DFT (r2SCAN) predicts that ordered Ta0.2Nb0.8Mo (No. 123) has a per-atom electron population of the occupied Ta(5d) states of 3.9, a tantalum 5d band centre (filled states only, Fermi level at zero) of -2.13 eV, a per-atom electron population of the occupied Nb(4d) states of 4.1, a niobium 4d band centre (filled states only, Fermi level at zero) of -2.10 eV, a per-atom electron population of the occupied Mo(4d) states of 5.3 and a molybdenum 4d band centre (filled states only, Fermi level at zero) of -2.01 eV.
r2SCAN+rVV10 predicts that C8H28AgBiBr8N4 (No. 2) has a per-atom electron population of the occupied Br(4p) states of 5.6 and a normalized first moment of the occupied Br 4p projected density of states about the VBM of -2.24 eV.
r2SCAN+rVV10 gives C22H18CuLu2N2O18 (No. 2) a per-atom electron population of the occupied O(2p) states of 4.7 and a normalized first moment of the occupied O 2p projected density of states about the VBM of -3.91 eV.
r2SCAN+rVV10 predicts that NbOF3 (No. 63) has a per-atom electron population of the occupied Nb(4d) states of 2.3, a normalized first moment of the occupied Nb 4d projected density of states about the VBM of -3.59 eV, a per-atom electron population of the occupied O(2p) states of 4.7, a normalized first moment of the occupied O 2p projected density of states about the VBM of -1.88 eV, a per-atom electron population of the occupied F(2p) states of 5.5 and a normalized first moment of the occupied F 2p projected density of states about the VBM of -2.40 eV.
DFT (r2SCAN) gives CaAc2ZrO6 (No. 14) a per-atom electron population of the occupied Ac(6d) states of 1.1, a normalized first moment of the occupied Ac 6d projected density of states about the VBM of -1.89 eV, a per-atom electron population of the occupied Ac(5f) states of 0.4, a normalized first moment of the occupied Ac 5f projected density of states about the VBM of -1.33 eV, a per-atom electron population of the occupied Zr(4d) states of 1.7 and a normalized first moment of the occupied Zr 4d projected density of states about the VBM of -2.38 eV.
DFT (r2SCAN) predicts that Rh2MnAl (No. 123) has a per-atom electron population of the occupied Rh(4d) states of 8.5, a rhodium 4d band centre (filled states only, Fermi level at zero) of -2.74 eV, a per-atom electron population of the occupied Mn(3d) states of 5.5, a manganese 3d band centre (filled states only, Fermi level at zero) of -2.80 eV, a per-atom electron population of the occupied Al(3p) states of 2.2 and an aluminum 3p band centre (filled states only, Fermi level at zero) of -3.83 eV.
DFT (r2SCAN) predicts that Bi3CmRu4O14 (R-3m) has a Cm 5f electron count per atom (filled states) of 7.1, a centroid of the occupied Cm 5f PDOS (EF = 0) of -2.35 eV, a per-atom electron population of the occupied Ru(4d) states of 5.9, a ruthenium 4d band centre (filled states only, Fermi level at zero) of -3.52 eV, a per-atom electron population of the occupied O(2p) states of 4.9 and an oxygen 2p band centre (filled states only, Fermi level at zero) of -4.64 eV.
DFT (r2SCAN) predicts that Zr5SnSb2 (No. 140) has a per-atom electron population of the occupied Sb(5s) states of 1.5, an antimony 5s band centre (filled states only, Fermi level at zero) of -10.29 eV, a per-atom electron population of the occupied Sb(5p) states of 3.6 and an antimony 5p band centre (filled states only, Fermi level at zero) of -3.70 eV.
DFT (r2SCAN) predicts that Au6GaSn2 (No. 12) has a per-atom electron population of the occupied Au(5d) states of 9.7, a gold 5d band centre (filled states only, Fermi level at zero) of -4.68 eV, a per-atom electron population of the occupied Ga(4s) states of 1.4, a gallium 4s band centre (filled states only, Fermi level at zero) of -6.97 eV, a per-atom electron population of the occupied Ga(4p) states of 2.4 and a gallium 4p band centre (filled states only, Fermi level at zero) of -4.22 eV.
r2SCAN+rVV10 gives Rb5Te2Br2 (Cmce) a per-atom electron population of the occupied Rb(4p) states of 6.0, a normalized first moment of the occupied Rb 4p projected density of states about the VBM of -11.71 eV, a per-atom electron population of the occupied Te(5s) states of 1.8, a normalized first moment of the occupied Te 5s projected density of states about the VBM of -9.74 eV, a per-atom electron population of the occupied Te(5p) states of 5.1 and a normalized first moment of the occupied Te 5p projected density of states about the VBM of -1.32 eV.
r2SCAN+rVV10 predicts that C4H2CuN2O2 (No. 15) has a per-atom electron population of the occupied Cu(3d) states of 9.3, a normalized first moment of the occupied Cu 3d projected density of states about the VBM of -2.11 eV, a per-atom electron population of the occupied C(2p) states of 2.6, a normalized first moment of the occupied C 2p projected density of states about the VBM of -4.96 eV, a per-atom electron population of the occupied O(2p) states of 4.7 and a normalized first moment of the occupied O 2p projected density of states about the VBM of -3.88 eV.
DFT (r2SCAN) predicts that SrCdAsH (No. 186) has a per-atom electron population of the occupied H(1s) states of 1.6 and a normalized first moment of the occupied H 1s projected density of states about the VBM of -3.54 eV.